{"formula": "hexagonal Mg3Ir2RhGa3", "sg": "P-62m", "xc": "LDA", "remark": "doubtful", "near-Fermi-level density of states (DOS, window half-width ≈ 0.2 eV) [states/eV per atom]": 0.377}
{"formula": "monoclinic titanium trichloride (TiCl3)", "sg": "C2/c", "case": "two-dimensional structure, 1 monolayer", "xc": "LDA", "near-Fermi-level density of states (DOS, window half-width ≈ 0.2 eV) [states/eV per atom]": 0.871, "spin polarisation near the Fermi level [%]": 99.88, "maximum site-projected spin moment [μ_B]": 0.890}
{"formula": "monoclinic Zr2CoSi2", "sg": "C2/m", "xc": "HSE12s", "near-Fermi-level density of states (DOS, window half-width ≈ 0.2 eV) [states/eV per atom]": 0.484}
{"formula": "monoclinic Fe2Co3Pt4(001) surface", "sg": "C2/m", "case": "7.5 Å thick film", "xc": "PBEsol+SOC", "near-Fermi-level density of states (DOS, window half-width ≈ 0.2 eV) [states/eV per atom]": 1.153, "maximum site-projected spin moment [μ_B]": 2.838, "max. abs. orbital moment on a single atom [μ_B]": 0.110}
{"formula": "rhombohedral Co3Ni2(0001) surface", "sg": "R-3m", "case": "10.0 Å thick film", "xc": "r2SCAN", "near-Fermi-level density of states (DOS, window half-width ≈ 0.2 eV) [states/eV per atom]": 0.895, "spin polarisation near the Fermi level [%]": -67.77, "maximum site-projected spin moment [μ_B]": 1.967}
{"formula": "IrRh", "sg": "Pmmn", "case": "(110) surface, 4.4 Å film", "xc": "PBEsol", "remark": "doubtful", "near-Fermi-level density of states (DOS, window half-width ≈ 0.2 eV) [states/eV per atom]": 1.515}
{"formula": "Al2Cu", "case": "(010) slab, approximately 8 Å thick, {110} in cubic notation", "xc": "HISS+SOC", "remark": "doubtful", "near-Fermi-level density of states (DOS, window half-width ≈ 0.2 eV) [states/eV per atom]": 0.211}
{"formula": "full-Heusler TiNi2Sn(110) surface", "case": "6.4 Å thick film", "xc": "N12", "near-Fermi-level density of states (DOS, window half-width ≈ 0.2 eV) [states/eV per atom]": 1.041}
{"formula": "tetragonal TiVAl2(110) surface", "sg": "P4/mmm", "case": "3.8 Å thick film", "xc": "r2SCAN+rVV10", "near-Fermi-level density of states (DOS, window half-width ≈ 0.2 eV) [states/eV per atom]": 0.471, "spin polarisation near the Fermi level [%]": -10.21, "maximum site-projected spin moment [μ_B]": 0.829}
{"formula": "tetragonal Ca3MgIn4(110) surface", "sg": "P4/mmm", "case": "7.9 Å thick film", "xc": "r2SCAN", "remark": "doubtful: the cell's symmetry or starting geometry may have kept it from a lower structure", "near-Fermi-level density of states (DOS, window half-width ≈ 0.2 eV) [states/eV per atom]": 0.581}
{"formula": "cubic Ti2WAl", "sg": "Fm-3m", "xc": "HSE06", "near-Fermi-level density of states (DOS, window half-width ≈ 0.2 eV) [states/eV per atom]": 0.540, "Fermi velocity averaged over the Fermi surface [10⁵ m/s]": 3.819}
{"formula": "monoclinic CoCu2Al4(100) surface", "sg": "C2/m", "case": "12.5 Å thick film", "xc": "HISS", "near-Fermi-level density of states (DOS, window half-width ≈ 0.2 eV) [states/eV per atom]": 0.323}
{"formula": "hexagonal MgTi4InN2", "sg": "P-6m2", "xc": "HISS", "near-Fermi-level density of states (DOS, window half-width ≈ 0.2 eV) [states/eV per atom]": 0.400}
{"formula": "tetragonal CoNi3Cu2(110) surface", "sg": "P4mm", "case": "7.0 Å thick film", "xc": "HSE06", "near-Fermi-level density of states (DOS, window half-width ≈ 0.2 eV) [states/eV per atom]": 0.221}
{"formula": "rhombohedral La3ZnN(11-20) surface", "sg": "R-3c", "case": "3.5 Å thick film", "xc": "PBEsol", "near-Fermi-level density of states (DOS, window half-width ≈ 0.2 eV) [states/eV per atom]": 0.995}
{"formula": "tetragonal Ti2CoPd", "sg": "P4/mmm", "xc": "r2SCAN+rVV10", "near-Fermi-level density of states (DOS, window half-width ≈ 0.2 eV) [states/eV per atom]": 0.861, "Fermi velocity averaged over the Fermi surface [10⁵ m/s]": 2.540, "spin polarisation near the Fermi level [%]": 27.82, "maximum site-projected spin moment [μ_B]": 1.298}
{"formula": "Cu2Al", "case": "(001) slab, film thickness ca. 8 Å, {0001} surface in the underlying hexagonal setting, In substitution at the outermost Al positions", "xc": "PBEsol", "near-Fermi-level density of states (DOS, window half-width ≈ 0.2 eV) [states/eV per atom]": 0.358}
{"formula": "orthorhombic MgNiO3(100) surface", "sg": "Pnma", "case": "10.2 Å thick film", "xc": "AM05", "near-Fermi-level density of states (DOS, window half-width ≈ 0.2 eV) [states/eV per atom]": 0.489}
{"formula": "TaTi2Sn2Se10", "sg": "C2/m", "case": "sheet, 1 layer", "xc": "r2SCAN+D3(BJ)-ATM", "remark": "doubtful: the cells may differ in a second way, such as a distortion that only some of them made, so their differences needn't come from the stated change", "near-Fermi-level density of states (DOS, window half-width ≈ 0.2 eV) [states/eV per atom]": 0.316}
{"formula": "tetragonal Mg6AuZn(100) surface", "sg": "I4/mmm", "case": "11.4 Å thick film", "xc": "r2SCAN", "near-Fermi-level density of states (DOS, window half-width ≈ 0.2 eV) [states/eV per atom]": 0.389}
{"formula": "tetragonal TiNb3C2N2(100) surface", "sg": "I4/mmm", "case": "10.9 Å thick film", "xc": "PBEsol", "near-Fermi-level density of states (DOS, window half-width ≈ 0.2 eV) [states/eV per atom]": 0.405}
{"formula": "tetragonal Zr4IrGa(100) surface", "sg": "I422", "case": "9.9 Å thick film", "xc": "PBEsol", "near-Fermi-level density of states (DOS, window half-width ≈ 0.2 eV) [states/eV per atom]": 1.102}
{"formula": "monoclinic Cu2InSeS2(010) surface", "sg": "Cc", "case": "17.4 Å thick film", "xc": "PBEsol", "near-Fermi-level density of states (DOS, window half-width ≈ 0.2 eV) [states/eV per atom]": 0.539}
{"formula": "Zr2PdNi2", "case": "(100) slab, thickness ≈ 10 Å, indices referred to the ordered cell, Fe substituted for the outermost Ni", "xc": "PBEsol", "near-Fermi-level density of states (DOS, window half-width ≈ 0.2 eV) [states/eV per atom]": 1.006, "spin polarisation near the Fermi level [%]": -20.03, "maximum site-projected spin moment [μ_B]": 1.988}